At the transition-state theory on optB88-vdW//r2SCAN+rVV10 level, the reaction [C6H5N]H* + InMe3 → [C6H5N]InMe2* + CH4 (InMe3 = trimethylindium) at a full inhibitor layer of aniline (bound by aniline + OH* → C6H6N* + H2O; 4.5 per nm²), less one molecule per cell, on amorphous Al2O3 with 7.2 OH per nm² (1.11 nm² cell, gas at 10 Pa) (remark: not checked against measurements; one patch of a glass that a learned potential made; the slab has a lower form; with estimated vibrations) shows an Arrhenius activation energy at 250 °C, relative to the adsorbed state of 1.49 eV, a common logarithm of the forward reaction rate coefficient (per second, from the adsorbed state) at 250 °C of 0.4, a common logarithm of the rate coefficient for the reverse process (per second) at 250 °C of -0.2 and a log10 of the probability of reaction per gas-surface collision at 250 °C of -8.8.
According to rev-vdW-DF2//r2SCAN+rVV10, bis(tert-butylimido)bis(dimethylamido)molybdenum adsorbed on wurtzite CoO(0001) with 5.7 bridging OH per nm² (a model of cobalt's native oxide) (1.40 nm² cell) (remark: not checked against measurements; this method nearly closes the oxide's gap) has a molecular ΔE_ads (negative for binding) of -1.42 eV.
At the transition-state theory on rev-vdW-DF2//r2SCAN+rVV10 level, dicarbonyl(cyclopentadienyl)cobalt adsorbed on a full inhibitor layer of acetic acid (bound by AcOH + OH* → C2H3O2* + H2O; 3.4 per nm²), less one molecule per cell, on amorphous SiO2 with 4.1 OH/nm² (in-plane cell area 1.45 nm²) (remark: not checked against measurements; one patch of a glass that a learned potential made; the slab has a lower form; with estimated vibrations) shows an Arrhenius activation energy for molecular desorption (250 °C) of 0.50 eV, a log10(k_des/s⁻¹) for molecular desorption at 150 °C of 11.2 and a log10(k_des/s⁻¹) for molecular desorption at 250 °C of 12.4.
At the transition-state theory on r2SCAN+rVV10 level, the reaction [C6H4FN]H* + Hf(NMe2)4 → [C6H4FN]Hf(NMe2)3* + HNMe2 (Hf(NMe2)4 = tetrakis(dimethylamido)hafnium) at a full inhibitor layer of FC6H4NH2 (bound by FC6H4NH2 + OH* → C6H5NF* + H2O; 3.3 per nm²) on amorphous HfO2 with 6.7 OH/nm² (lateral cell area 1.19 nm², under 10 Pa of gas) (remark: not checked against measurements; an unconfirmed saddle; one patch of a glass that a learned potential made; other bonds change too; with estimated vibrations) shows a log₁₀ of the Arrhenius prefactor for the surface reaction starting from the adsorbed state, in s⁻¹, at 250 °C of 11.0 and a common logarithm of the forward reaction rate coefficient (per second, from the adsorbed state) at 250 °C of 1.2.
According to transition-state theory on HSE06-D3(BJ)//r2SCAN+rVV10, H2 adsorbed on amorphous Ta2O5 with 4.7 OH/nm² after O-H* + Ru(cymene)(chd) → O-Ru(cymene)(chd·H)* (lateral cell area 1.27 nm², under 10 Pa of gas) (remark: not checked against measurements; one patch of a glass that a learned potential made; the slab has a lower form) has a common logarithm of the fraction of sites occupied by the intact molecule at equilibrium at 250 °C, disregarding reactions of -7.7.
At the transition-state theory on optB88-vdW//r2SCAN+rVV10 level, HfI4 adsorbed on a full inhibitor layer of aniline (bound by aniline → C6H6N* + ½ H2; 2.7 per nm²) on pristine W(110) (lateral cell area 1.48 nm², under 10 Pa of gas) (remark: not checked against measurements; with estimated vibrations) shows a common logarithm of the fraction of sites occupied by the intact molecule at equilibrium at 250 °C, disregarding reactions of -5.5.
At the rev-vdW-DF2//r2SCAN+rVV10 level, the reaction Si-H* + Hf(OiPr)4 → Si-Hf(OiPr)3* + iPrOH (Hf(OiPr)4 = tetraisopropoxohafnium) on Si(100)-(2×1) with H-Si-Si-H surface dimers (one H per dimer atom) (in-plane cell area 2.36 nm²) (remark: r2SCAN+rVV10 missed its lab check on barriers) shows an activation energy from the adsorbed state of 1.06 eV and an E_TS − E(separated reactants) of 0.33 eV.
At the optB88-vdW//r2SCAN+rVV10 level, the reaction N-H* + Hf(MeCp)2Me(OMe) → N-Hf(MeCp)2Me* + MeOH (Hf(MeCp)2Me(OMe) = methoxo(methyl)bis(methylcyclopentadienyl)hafnium) on amorphous Si2N2O with surface coverages of 1.7 nm⁻² for NH2, 3.4 nm⁻² for OH and 3.4 nm⁻² for NH (in-plane cell area 1.18 nm²) (remark: r2SCAN+rVV10 missed its lab check on barriers; its edge-sharing tetrahedra may be unusually reactive; one patch of a glass that a learned potential made; the slab has a lower form) shows an activation energy from the adsorbed state of 1.38 eV and an E_TS − E(separated reactants) of -0.01 eV.